the aqueous reaction SiH2(NH2)(SiH3) + H2O2 → SiH2(NH2)(OSiH3) + H2O, undissociated molecules at 1 mol/L in pure water, no explicit solvent
functional: r²SCAN-D4/SMD//B3LYP-D4
remark: checked against only a few measurements
free energy of reaction ΔG_r (T = 25 °C): -521.4 kJ mol⁻¹

aqueous reaction Si(CH3)2(OSiH3)(C(CH3)3) + HF → SiF(CH3)2(C(CH3)3) + SiH3(OH), 1 molar in pure water, molecules treated as undissociated, explicit solvent omitted
functional: ωB97M-V/SMD//B3LYP-D4
remark: checked against only a few measurements; the continuum hydrates HF too weakly
free energy of reaction ΔG_r (T = 25 °C): -36.7 kJ mol⁻¹
electronic energy difference ΔE_el (products minus reactants): -28.0 kJ mol⁻¹

reaction between H₂O₂ and Ga(OH)₂(NHGaCl₂(H₂O))(H₂O) in water yielding GaCl₂(OOH)(H₂O) and Ga(OH)₂(NH₂)(H₂O), 1 molar in pure water, molecules treated as undissociated, explicit solvent omitted
functional: DLPNO-CCSD(T)/CBS//B3LYP-D4 plus ωB97M-V/SMD solvation
remark: checked against only a few measurements
free energy of reaction ΔG_r (T = 25 °C): 9.0 kJ mol⁻¹

reaction of Ti(OH)₃(OTiF₂(OH)) with H₂O in water to yield TiF₂(OH)₂ and Ti(OH)₄, 1 molar in pure water, molecules treated as undissociated, explicit solvent omitted
functional: DLPNO-CCSD(T)/CBS//B3LYP-D4 plus ωB97M-V/SMD solvation
remark: checked against only a few measurements
free energy of reaction ΔG_r (T = 25 °C): 20.6 kJ mol⁻¹

aqueous reaction H2O + Ge(OH)(OGeOH) → Ge(OH)2 + Ge(OH)2, 1 molar in pure water, molecules treated as undissociated, explicit solvent omitted
functional: DLPNO-CCSD(T)/CBS//B3LYP-D4 plus ωB97M-V/SMD solvation
remark: checked against only a few measurements
free energy of reaction ΔG_r (T = 25 °C): -3.5 kJ mol⁻¹

the aqueous reaction NH2OH + SiH(OH)(GeH3)2 → SiH(OH)(GeH3)(ONH2) + GeH4, undissociated molecules at 1 mol/L in pure water, no explicit solvent
functional: ωB97M-V/C-PCM//B3LYP-D4
remark: checked against only a few measurements
free energy of reaction ΔG_r (T = 25 °C): -87.3 kJ mol⁻¹

the aqueous reaction SiF3(OSiF3) + H3PO4 → SiF3(OP(O)(OH)2) + SiF3(OH), undissociated molecules at 1 mol/L in pure water, no explicit solvent
functional: DLPNO-CCSD(T)/CBS//B3LYP-D4 plus ωB97M-V/SMD solvation
remark: checked against only a few measurements
free energy of reaction ΔG_r (T = 25 °C): 11.2 kJ mol⁻¹

aqueous reaction H15FSi10 (SMILES F[Si]12[SiH2][SiH]3[SiH2][SiH]([SiH2][SiH]([SiH2]3)[SiH2]1)[SiH2]2) + S(O)2(OH)(OOH) → H15FOSi10 (SMILES F[Si]12O[SiH2][SiH]3[SiH2][SiH]([SiH2][SiH]([SiH2]3)[SiH2]1)[SiH2]2) + H2SO4, 1 molar in pure water, molecules treated as undissociated, explicit solvent omitted
functional: ωB97M-V/C-PCM//B3LYP-D4
remark: checked against only a few measurements
free energy of reaction ΔG_r (T = 25 °C): -523.0 kJ mol⁻¹

aqueous reaction CH3C(O)OOH + H16GeOSi9 (SMILES [OH][Ge]12[SiH2][SiH]3[SiH2][SiH]([SiH2][SiH]([SiH2]3)[SiH2]1)[SiH2]2) → CH3COOH + H16GeO2Si9 (SMILES [OH][Ge]12[O][SiH2][SiH]3[SiH2][SiH]([SiH2][SiH]([SiH2]3)[SiH2]1)[SiH2]2), 1 molar in pure water, molecules treated as undissociated, explicit solvent omitted
functional: LC-ωPBE-D3(BJ)/SMD//B3LYP-D4
remark: checked against only a few measurements
free energy of reaction ΔG_r (T = 25 °C): -418.6 kJ mol⁻¹

reaction of HF with SiF₃(SiH₂F) in water to give SiH₃F and SiF₄, 1 molar in pure water, molecules treated as undissociated, explicit solvent omitted
functional: LC-ωPBE-D3(BJ)/SMD//B3LYP-D4
remark: checked against only a few measurements; the continuum hydrates HF too weakly
free energy of reaction ΔG_r (T = 25 °C): -132.6 kJ mol⁻¹

the aqueous reaction H3PO4 + Ge(OH)(OGeOH) → P(O)(OH)2(OGeOH) + Ge(OH)2, undissociated molecules at 1 mol/L in pure water, no explicit solvent
functional: DLPNO-CCSD(T)/CBS//B3LYP-D4 plus ωB97M-V/SMD solvation
remark: checked against only a few measurements
free energy of reaction ΔG_r (T = 25 °C): -14.1 kJ mol⁻¹

reaction of H₂O₂ with Se(GeH₃)(GeH₂OH) in water to give H₂O and Se(GeH₃)(OGeH₂OH), 1 molar in pure water, molecules treated as undissociated, explicit solvent omitted
functional: r²SCAN-D4/SMD//B3LYP-D4
remark: checked against only a few measurements
free energy of reaction ΔG_r (T = 25 °C): -182.5 kJ mol⁻¹